First-principles data

r2SCAN meta-GGA run on Th3In2C (110) in P4132 finished: surface energy = 1.01 J/m2
r2SCAN meta-GGA run on Yb9Sn3O2 in P-3m1 finished: energy of formation = -1.40 eV/atom
the Bethe-Salpeter equation for an X-ray absorption spectrum (on r2SCAN's bands) run on Sr2Bi2O2Se3 in C2/m finished: cross-section at the first peak of the O K edge by the Bethe-Salpeter equation = 2.03 Mb
r2SCAN, of the electrons alone, at long wavelengths run on NaNbO(P2O7) in P21/c finished: birefringence = 0.114, refractive index = 1.639
r2SCAN meta-GGA run on AcHg6 (113) in P4/mmm finished: surface energy = 0.50 J/m2
r2SCAN meta-GGA run on KBaBAs2O8 in Cc, (010) surface finished: surface energy = 0.64 J/m2
r2SCAN meta-GGA run on Co2TiGa in Fm-3m finished: net moment = 0.00 μB/atom; vs lab value: saturation moment per atom = 0.2 μB (L2_1)
Boltzmann equation in r2SCAN run on olivine-type CaYGaO4 finished: share of the lattice thermal conductivity that is tunnelling between modes at 300 K by the Boltzmann equation in r2SCAN = 4.57 %, mean width of the phonons, as a share of their frequency, at 300 K by the Boltzmann equation in r2SCAN = 1.47 %
Eliashberg theory (on r2SCAN's linear response, with PBEsol's spin-orbit correction) run on Sr2PdHg in P21/m finished: Sommerfeld coefficient γ in r2SCAN, with any correction for spin-orbit coupling = 9.80 mJ/(mol K²), superconducting temperature by anisotropic Eliashberg theory in r2SCAN, with any correction for spin-orbit coupling = 0.0 K, electron-phonon coupling λ = 0.37, superconducting temperature by isotropic Eliashberg theory = 0.0 K, product of λ and the phonons' mean square energy in r2SCAN, with any correction for spin-orbit coupling = 33 meV², logarithmic mean energy of the phonons that couple in r2SCAN, with any correction for spin-orbit coupling = 8.1 meV
r2SCAN meta-GGA run on La5Pb3As in P63/mcm finished: density = 7.68 g/cm³, energy above competing phases = 16 meV/atom, cohesive energy = 4.49 eV/atom, states at Fermi level = 0.15 per eV per atom
r2SCAN meta-GGA run on Sc2SeS2 in Fddd, temperature: 300 finished: lattice thermal conductivity in its best direction at 300 K by the Boltzmann equation in r2SCAN = 5.40 W/(m K), mean lattice thermal conductivity with one isotope of each element at 300 K by the Boltzmann equation in r2SCAN = 5.15 W/(m K), share of the heat-carrying phonons' scattering that is by four-phonon collisions at 300 K by the Boltzmann equation in r2SCAN = 4.1 %, free path beyond which half of the heat is carried at 300 K by the Boltzmann equation in r2SCAN = 60.6 nm, lattice thermal conductivity along a at 300 K by the Boltzmann equation in r2SCAN = 5.40 W/(m K), lattice thermal conductivity along b at 300 K by the Boltzmann equation in r2SCAN = 5.10 W/(m K)
r2SCAN meta-GGA run on Hf3PtN in Pnma finished: bulk modulus = 191 GPa